Computed values

Crystal; Space group; Case; Method; Result
ordered W0.5Mo0.5Se2; #6; neutral point defect V(Se); HSE06+D3; vacancy-induced change in total magnetic moment 0.00 Bohr magnetons
NaSn6Ge24MoTe32; #160; -; r²SCAN+rVV10; formation energy per atom -0.09 eV per atom
BeSi4O9; #37; -; r²SCAN; formation energy per atom -2.98 eV per atom
ordered Zr0.5Ti0.5N; #227; -; r²SCAN; "mass density 6.43 g/cc; energy above the convex hull of competing phases 60 meV atom⁻¹; atomization energy per atom 6.88 eV per atom; density of states at the Fermi level 0.39 per eV per atom"